Calculated properties

According to GGA-PBE, CaMn4Al8 (I4/mmm, no. 139) has a highest spin magnetic moment among all atomic sites of 1.880 μ_B.
According to GGA-PBE, PdNi5 (R32, no. 155) (spins alternating (10-10) planes) has a highest spin magnetic moment among all atomic sites of 0.362 μ_B and a total energy minus that of the run with ferromagnetic starting moments of 60.47 meV per Ni atom.